Within r²SCAN+rVV10, Si-doped monoclinic HfO2 (P21/c) with 18.8% of cation sites substituted (fully relaxed, single Hf26Si6O64 SQS) (remark: the monoclinic phase is strongly distorted) is found to have a mean Born charge of silicon of 4.16 e, a mean Born charge of hafnium of 5.08 e and a mean Born charge of oxygen of -2.45 e.